{"compound": "first activated complex formed as HF splits the gallium–oxygen bond of GaF2(H2O)-OGa(OH)2(H2O) (a cluster mimicking Ga2O3) in aqueous solution", "system": "3 further explicit waters, etchant at 1 mol/L, a path on which the metal first binds the new group; at this point: Ga-F forms and H transfer", "method": "ωB97M-V/SMD//B3LYP-D4", "Ga-F Wiberg bond order (forming bond)": 0.10}